formula; symmetry; functional; result
TaVC; P3m1; PBEsol; "density of states within about 0.2 eV of the Fermi energy 0.390 states/eV per atom; mean Fermi velocity ⟨vF⟩ 2.597 10⁵ m/s; isotropic shear modulus μ (Hill approximation) 127.6 GPa; E_VRH 327.1 GPa; elastic stiffness c11 473.0 GPa; elastic stiffness c12 149.9 GPa"
niobium dicarbide; P6/mmm, No. 191; r2SCAN; "density of states within about 0.2 eV of the Fermi energy 0.435 states/eV per atom; mean Fermi velocity ⟨vF⟩ 8.403 10⁵ m/s; unscreened plasma energy averaged over polarisation directions 10.10 eV; basal-plane Drude plasma energy ħω_p 10.02 eV; c-axis Drude plasma frequency 10.27 eV; (ρλ)_avg over directions 4.468 10⁻¹⁶ Ω m²"